| compound | space group | case | theory | remark | result |
|---|---|---|---|---|---|
| Na7O2(PO4) | Pna21 | - | r2SCAN | - | density 2.50 g/cm³; cohesive energy 3.89 eV/atom |
| orthorhombic KCN | Pmmn | (1 1 1) facet | r2SCAN | - | surface energy 0.2 J/m² |
| Hf2Ni2AlSb | I-42d | temperature: 300, doping: 20 | a constant relaxation time in r²SCAN with spin-orbit coupling | - | Seebeck coefficient with 10²⁰ electrons per cm³ at 300 K from the bands alone -172 μV/K; Seebeck coefficient with 10²⁰ holes per cm³ at 300 K from the bands alone 277 μV/K |
| Cd3(CO3)2 | R-3c | (01-15) facet | r2SCAN | perhaps lowered by a distortion | surface energy 0.2 J/m² |
| Cs4Be3As2S2 | Cccm | - | HSEsol | - | calculated band gap 1.9 eV |
| NiSn | Cmcm | - | r2SCAN | - | mean surface energy of the equilibrium shape 0.93 J/m²; share of the equilibrium shape on its main form of face 28 %; flatness of the equilibrium shape 1.02; elongation of the equilibrium shape 1.27; sphericity of the equilibrium shape 0.92; formation energy of a 5 nm particle 0.023 eV per atom |
| CaSiTe3 | R-3 | (10-14) surface | r²SCAN+rVV10 | - | surface energy 0.2 J/m² |
| La2CeNiO6 | P4/mmm | - | r²SCAN+U | - | net magnetic moment 0.0 μB per atom |
| SrCa2(O2)3 | C2/c | - | derived from HSE06, and from the study of self-trapping (r²SCAN, with the carrier's self-interaction removed), with any spin-orbit correction | - | calculated band gap, with any spin-orbit shift, less the depth of the self-trapped hole's level 2.83 eV |
| PbThCl6 | P-31c | - | r²SCAN+rVV10 | - | bulk modulus 20 GPa |
| Li4Zn2InSbS8 | P2 | - | r²SCAN+rVV10 | - | density 3.22 g/cm³; energy above competing phases 31 meV/atom; cohesive energy 3.47 eV/atom |
| ZrTa2C3 | Immm | - | r2SCAN | - | calculated band gap 0.0 eV |
| Hf4C3N | R-3m | - | r2SCAN | - | bulk modulus 252 GPa |
| Sc3SeS2 | Immm | (103) surface | r2SCAN | - | surface energy 0.5 J/m² |
| Bi2CuHf4S11Cl | P21/m | - | PBEsol | - | density 6.08 g/cm³; energy above competing phases 48 meV/atom |
| CoIn2S4 thiospinel | - | - | r²SCAN+rVV10 | - | volume 21 Å³ per atom |